Computed values

amine-functionalized monoclinic HfO2(001) bearing 3.8 bridging NH2 and 3.8 bridging OH groups per square nanometer, O atom (in ClMoO2; bonded to Mo) of the adsorbed product of the step N-H* + MoO2Cl2 → N-MoO2Cl* + HCl, adsorbed at an areal density of 0.95/nm² by r2SCAN on r2SCAN+rVV10 geometries (remark: the surface is metastable, as it has a lower form; the product may have lower forms) -> number of electrons gained by the adsorbate on core-hole formation from Bader analysis, which overestimates the charge transfer 0.40